First-principles data

We ran r2SCAN+rVV10 on a wurtzite GaN(0001) capacitor with short-circuited Au(111) electrodes (8 cation planes thick, fcc Au strained to fit the film, abrupt single-domain model, at the interface that the polarization points toward) (remark: not checked against measurements) and found that its 2D density of Ga(film)···Au(electrode) close contacts is 19.6 per nm², its shortest contact distance between film Ga and electrode Au atoms is 2.54 Å and its average contact length d_avg from gallium in the film to gold in the electrode is 2.70 Å.